First-principles data

amorphous InGaZnO4, O atom (bonded to 1 Ga and 2 Zn; 2.84 Å from the defect) at an O vacancy (charge 0; the missing O was bonded to 2 In, 1 Ga and 1 Zn; nearest metals In at 1.8 Å, Zn at 1.9 Å, Ga at 2.2 Å, In at 2.7 Å and Zn at 3.2 Å)
functional: HSE06 on r2SCAN geometries
remark: such values missed their lab check; a learned potential made the glass
electric quadrupole coupling constant C_Q of the O-17 nucleus: 5.77 MHz